Computed values

a single Pt adatom at an A step (with a square microfacet) of Au(111) by r2SCAN+rVV10 → distance to the nearest Au atom (at the step's foot) 2.63 Å, Bader charge (at the step's foot) -0.14 e, magnitude of its Hirshfeld spin moment (at the step's foot) 0.00 μB